Task: estimate the DFT-LDA result for perovskite-phase SrTiO3 with La occupying 3 of the Sr sites and Al occupying 3 of the Ti sites in 8 formula units (single stress-free SQS, space group P1, pseudocubic axes a ≤ b ≤ c, single-domain response at 0 K and constant strain) (remark: the same calculation in r2SCAN+rVV10 missed its lab check; omits the quantum motion that keeps real SrTiO3 non-polar).
Answer: dielectric constant along b between fields of ±1 MV/cm 84.4, induced polarization along b at 1 MV/cm (stiffer sense) 7.27 μC/cm², dielectric energy density at 1 MV/cm applied in the less easily polarised sense of the b axis 3.38 J/cm³, ΔPb from 0 to 1 MV/cm (E ∥ b, softer sense) 7.50 μC/cm² and volumetric capacitive energy density at 1 MV cm⁻¹ along b, for the field sign giving the larger induced polarization 3.51 J/cm³

Task: estimate the DFT (PBEsol) result for a Ruddlesden-Popper Sr3Ti2O7 supercell (2 f.u.) in which Hf replaces 1 of the Ti atoms (stress-free, space group C2, the ideal Ruddlesden-Popper cell's axes a ≤ b, single domain at 0 K and fixed strain) (remark: the same calculation in r2SCAN+rVV10 missed its lab check; the cell is polar, so this may be a frozen ferroelectric's response; its symmetry isn't settled).
Answer: dielectric constant along b between fields of ±1 MV/cm 118, P(1 MV/cm) − P(0) along b 10.36 μC/cm² and stored energy density at 1 MV/cm along the b axis 3.83 J/cm³

Q: What does DFT (PBEsol) give for perovskite (SrTiO3)_4 containing 3 substitutional Ba at Sr positions (lowest arrangement found, (001) film clamped to the lattice of SrRuO3, space group P4mm, pseudocubic axes a ≤ b, single domain at 0 K and fixed strain) (remark: the same calculation in r2SCAN+rVV10 missed its lab check; for one orientation of the dopants; the cell is polar, so this may be a frozen ferroelectric's response; omits the quantum motion that keeps real SrTiO3 non-polar)?
A: The secant permittivity along the film normal between ±1 MV/cm is 29.3, the P_ind normal to the film (E = 1 MV/cm, stiffer sense) is 2.41 μC/cm² and the stored energy density at an out-of-plane field of 1 MV/cm in the stiffer direction is 1.17 J/cm³.

Q: What does DFT (PBEsol) give for perovskite SrTiO3 with 1 Al for Ti and 1 Ta for Ti in 8 formula units (lowest arrangement found, stress-free, space group Pm, pseudocubic axes a ≤ b ≤ c, single domain at 0 K and fixed strain) (remark: the same calculation in r2SCAN+rVV10 missed its lab check; the cell is polar, so this may be a frozen ferroelectric's response; omits the quantum motion that keeps real SrTiO3 non-polar)?
A: The εr along c between E = −1 and +1 MV/cm is 157, the electric-field-induced polarisation in the c direction at 1 MV/cm is 13.83 μC/cm² and the energy storage density at 1 MV/cm along c is 4.67 J/cm³.

Q: What does DFT (PBEsol) give for Ruddlesden-Popper Ca4Hf3O10 (stress-free, space group P21/c, the ideal Ruddlesden-Popper cell's axes a ≤ b, single domain at 0 K and fixed strain) (remark: not checked against measurements; the Ruddlesden-Popper cell can't hold tilts that may lower it)?
A: The dielectric constant along b between fields of ±1 MV/cm is 23.6, the P(1 MV/cm) − P(0) along b is 2.00 μC/cm² and the stored energy density at 1 MV/cm along the b axis is 1.00 J/cm³.

Q: What does r²SCAN+rVV10 with PBEsol's Born charges and ε∞ give for perovskite-structured SrTiO3 (pseudomorphic (001) layer, in-plane strain εxx = εyy = -0.5%, I4cm, pseudocubic axes b ≥ a, one domain, constant-strain conditions at 0 K) (remark: this method missed its lab check; functionals disagree on whether it's polar; seems to include a switch that may be irreversible; the cell is polar, so this may be a frozen ferroelectric's response; omits the quantum motion that keeps real SrTiO3 non-polar)?
A: The secant permittivity along the film normal between ±1 MV/cm is 252, the P_ind normal to the film (E = 1 MV/cm, stiffer sense) is 9.35 μC/cm² and the stored energy density at an out-of-plane field of 1 MV/cm in the stiffer direction is 3.92 J/cm³.

Task: estimate the DFT-LDA result for rutile TiO2 with 1 Ti replaced by B and 1 by Ta in a supercell of 8 formula units (lowest-energy configuration found, relaxed to zero stress, space group P1, ideal rutile axes with a ≤ b, single domain at 0 K and constant strain) (remark: the same calculation in r2SCAN+rVV10 missed its lab check; the cell is polar, so this may be a frozen ferroelectric's response; undoped rutile TiO2 comes out much too soft).
Answer: dielectric constant along b between fields of ±1 MV/cm 111, induced polarization along b at 1 MV/cm (stiffer sense) 8.18 μC/cm², dielectric energy density at 1 MV/cm applied in the less easily polarised sense of the b axis 3.76 J/cm³, ΔPb from 0 to 1 MV/cm (E ∥ b, softer sense) 11.24 μC/cm² and volumetric capacitive energy density at 1 MV cm⁻¹ along b, for the field sign giving the larger induced polarization 5.44 J/cm³

Task: estimate the r²SCAN+rVV10 with PBEsol's Born charges and ε∞ result for rutile TiO2 with 2 Ti replaced by Al and 1 oxygen vacancy in a supercell of 16 formula units (lowest arrangement found, (110) film strained 50% of the way to the lattice of RuO2, space group Cm, the ideal rutile cell's axes a ≤ b, single domain at 0 K and fixed strain) (remark: this method missed its lab check; the rutile cell can't hold a distortion that may lower it; for one orientation of the dopants; the cell is polar, so this may be a frozen ferroelectric's response; undoped rutile TiO2 comes out much too soft).
Answer: secant permittivity along the film normal between ±1 MV/cm 94.1, P_ind normal to the film (E = 1 MV/cm, stiffer sense) 7.95 μC/cm² and stored energy density at an out-of-plane field of 1 MV/cm in the stiffer direction 3.89 J/cm³